DFT results

crystal & symmetry & functional & remark & result \\
\hline
Heusler Cu2ZrAl & Fm-3m & r²SCAN & - & calculated bandgap energy 0.00 eV \\
Zr₃Pd₄ & R3̄ & r²SCAN & - & volumetric mass density 9.19 g cm⁻³; energy relative to competing phases 19 meV/atom; E_coh 5.50 eV per atom; electronic DOS g(E_F) 0.55 per eV per atom \\
V8Pt & P-3m1 & GGA-PBE & - & magnetic moment per atom 0.00 μB per atom \\
BaAu & Pnma & GGA-PBE & - & E_form -0.75 eV per atom \\
Tl₇Se₂Br₃ & P2₁/m & r²SCAN & - & volumetric mass density 7.19 g cm⁻³; energy relative to competing phases 34 meV/atom; E_coh 2.66 eV per atom \\
InSnF3 & P4/nmm & optB86b-vdW & - & volumetric mass density 4.97 g cm⁻³ \\
crystal of Cu₂O grown at anion share 1 and a temperature of 450 °C, with sodium doping of 10^17.5 per cm³ & - & HSE06 defect energies with PBEsol corrections & an upper limit & log10 of the compensating charge density in e/cm³ 12 \\
Sc₅TaN₆ & C2/m & r²SCAN & - & magnetic moment per atom 0.00 μB per atom \\